DFT results

[DFT-r2SCAN] Nb₄GaC₃ (P6₃/mmc): atomic volume = 13 Å³ per atom
[DFT-HSE06] chalcopyrite-type CuPN₂, -2.4% [001] uniaxial strain: atomic volume = 10 Å³ per atom
[HSE12s] WGe₂ (I4/mmm), -2.4% biaxial strain parallel to (110): atomic volume = 14 Å³ per atom
[MACE-MPA-0 (machine-learned potential)] Ba₂SrIn₃Ge₃H₃ (R3): atomic volume = 23 Å³ per atom
[SCAN+rVV10] PN2Cl5 (P1): atomic volume = 25 Å³ per atom
[PET-MAD-S 1.6+D3(BJ) (machine-learned potential)] Zr₄N₄AtI₃ (Fmm2): atomic volume = 24 Å³ per atom
[DFT-PBEsol] Y₂Co₄Si₃P (P4mm), FM: atomic volume = 14 Å³ per atom
[MACE-MPA-0 (machine-learned potential)] Sc₂CrMnCSi₂ (Cm), Cm ordering, 100% unlike pairs: atomic volume = 14 Å³ per atom
[DFT-r2SCAN] ScHf₅N₆ (C2/m), under 4 GPa: atomic volume = 11 Å³ per atom
[vdW-DF3-opt1] AgPbSeF (P4/nmm): atomic volume = 20 Å³ per atom
[r2SCAN-L] CoPdAs (P4/nmm): atomic volume = 14 Å³ per atom
[r2SCAN+rVV10] cubic Laves phase CaRh₂: atomic volume = 17 Å³ per atom